DFT results

With HISS, we obtain for a (001)-oriented LaAu$_{4}$ surface (I4/mmm, no. 139) (9.7 Å slab) a work function of 3.9 eV. With HISS, we obtain for YbFe$_{2}$Ge$_{2}$ (I4/mmm, no. 139) a density of states within about 0.2 eV of the Fermi level of 0.453 states/eV per atom and a spin polarisation near the Fermi level of -17.35 %. With PBEsol+SOC, we obtain for Y$_{2}$Co$_{2}$In (P4/mbm, no. 127) a density of states within about 0.4 eV of the Fermi level of 0.993 states/eV per atom and a largest orbital moment on one atom, in size of 0.037 μB. With r2SCAN meta-GGA, we obtain for WRu$_{2}$Zn (Fm-3m, no. 225) a volume of 14 Å³/atom. Calculations on a neutral silicon vacancy in GdMnSi (P4/nmm, no. 129) (24-atom supercell) with DFT (PBEsol) yield a density of states within about 0.4 eV of the Fermi level of 0.967 states/eV per atom, a spin polarisation near the Fermi level of -20.73 %, a net spin moment of the cell of 75.32 μB and a largest spin moment on one atom of 7.144 μB. With r²SCAN+SOC, we obtain for Bi substituting for Sb in YGa2Sb (P4/mmm) (1 in 8) a density of states within about 0.4 eV of the Fermi level of 0.342 states/eV per atom. Calculations on a (100)-oriented BaNi$_{2}$Ga$_{2}$ surface (I4/mmm, no. 139) (6.2 Å slab) with r²SCAN+rVV10 yield a work function of 3.4 eV. With HSE06 hybrid DFT, we obtain for a neutral Sc vacancy in LaScTl2Se4 (P2/m) (32-atom cell, from the pure elements) (remark: doubtful: it includes the strain energy of another functional's geometry) a formation energy of 6.9 eV. With HISS, we obtain for a nanosheet of Mo$_{2}$SSe$_{2}$Te (Cm, no. 8) (number of layers: 2) (remark: doubtful) an electron effective mass of 0.53 m_e. With DFT (PBEsol), we obtain for Na$_{8}$Mo$_{2}$N$_{4}$SO$_{3}$ (P1, no. 1) a formation energy of -1.0 eV/atom. Calculations on lead substituting for indium (4-fold site) in MgLa$_{2}$Zn$_{4}$In$_{3}$ (C222, no. 21) (substituted fraction x = 1/9) with DFT (PBEsol) yield a substitution energy of 0.2 eV. Calculations on the (001) surface of Rh2Pt5 (C2/m) (18.2 Å film) with DFT-LDA yield a density of states within about 0.2 eV of the Fermi level of 1.915 states/eV per atom. Calculations on vanadium substituting for niobium in Ta$_{5}$Nb$_{2}$N$_{7}$ (P-6m2, no. 187) (25% V substitution) with SG4 yield a calculated gap between filled and empty levels of 0.000 eV. Calculations on BeCdSSe (P3m1, no. 156) with r2SCAN meta-GGA yield a lattice constant a of 3.830 Å and a lattice constant c of 6.620 Å. With HSE06 hybrid DFT, we obtain for an isolated sheet of orthorhombic SnCdSCl2 (Cmcm) (1-layer) an ionization potential of 6.7 eV. With SG4, we obtain for W substituting for Ta in Ta2VRh (P42/mmc) (1 in 16) (remark: doubtful: it includes the strain energy of another functional's geometry) a substitution energy of 0.4 eV. With DFT (PBEsol), we obtain for NaLi$_{5}$Te$_{2}$F$_{2}$ (I4/mmm, no. 139) a density of 3.744 g/cm³, a mean distance to the nearest neighbour of 2.285 Å, a lattice constant a of 6.037 Å, a lattice constant c of 8.540 Å, a mean distance from Na to its 2 nearest neighbours of 2.276 Å and a mean distance from Li to its 2 nearest neighbours of 2.110 Å. Calculations on a (001)-oriented SrAgBi surface (P4/nmm, no. 129) (7.5 Å slab) with HSE03 yield an electron affinity of 2.4 eV. Calculations on tungsten substituting for zirconium in ZrZn$_{3}$ (Pm-3m, no. 221) (substituted fraction x = 1/8) with r2SCAN meta-GGA yield a lattice constant a of 4.003 Å, a mean distance from the doped site to its 12 nearest neighbours of 2.761 Å and a change in volume per atom of -2.283 %. Calculations on Rb$_{2}$KNb$_{3}$O$_{9}$ (P3m1, no. 156) with CAM-B3LYP yield a calculated band gap of 7.3 eV. Calculations on thallium substituting for gallium in Hf$_{4}$ZnGa (P4/mcc, no. 124) (substituted fraction x = 1/4) with r2SCAN meta-GGA yield a lattice constant a of 6.719 Å, a lattice constant c of 5.276 Å, a mean distance from the doped site to its 10 nearest neighbours of 2.890 Å and a change in volume per atom of 2.124 %. Calculations on bismuth substituting for vanadium in A15 V$_{3}$Co (substituted fraction x = 1/24) with r²SCAN+rVV10 (remark: doubtful: the average over energy may be far from the value at the Fermi level itself, and can even change the other way) yield a density of states within about 0.4 eV of the Fermi level of 0.944 states/eV per atom. With SevenNet-l3i5 (machine-learned potential), we obtain for a neutral magnesium vacancy (next to 1 Hf, 5 Mg and 8 Ni) in Mg$_{3}$HfNi$_{4}$ (P4/mmm, no. 123) (32-atom supercell, elemental reference states) a formation energy of 1.8 eV. Calculations on Tl$_{2}$PdClBr$_{3}$ (Amm2, no. 38) with r²SCAN+SOC (remark: doubtful: it includes the strain energy of another functional's geometry) yield a formation energy of -0.8 eV/atom.